DFT results

Q: What does LAK give for CaGa2Te4 (P-42m)?
A: The calculated band gap is 0.92 eV.

Q: What does PBEsol give for MnGa2 (P4/mmm)?
A: The calculated band gap is 0.00 eV.

Task: estimate the HSE06 result for NaLiBe2As2 (P-3m1).
Answer: calculated band gap 2.06 eV

Task: estimate the r2SCAN+D3(BJ)-ATM result for CaNb2O6 (C2/m).
Answer: calculated band gap 4.18 eV

Task: estimate the HSE06 result for VWC (P31m).
Answer: calculated band gap 0.00 eV

Task: estimate the HSE06+D3(BJ) result for ZrTe2 (R-3m) (+0.5% (0001) biaxial strain).
Answer: calculated band gap 0.00 eV

Q: What does LDA give for MgZn2S3 (I-4m2) (+2.25% shear, axes [001] and [110])?
A: The calculated band gap is 2.17 eV.

Q: What does HSE06 give for Rb2PdOSe (Imm2)?
A: The calculated band gap is 2.24 eV.

Q: What does LDA give for Al4AuCu (I422) (same cell size and shape as Mg4AuCu)?
A: The calculated band gap is 0.00 eV.

Q: What does M06-2X give for Al7PSb6 (I-4m2)?
A: The calculated band gap is 3.35 eV.

Task: estimate the PBEsol result for NiRhF6 (R-3) (-1.2% biaxial strain in the (0001) plane).
Answer: calculated band gap 0.00 eV

Q: What does HSE06 give for HgAl2Se2 (R-3m) (same cell size and shape as HgGa2Se2)?
A: The calculated band gap is 2.05 eV.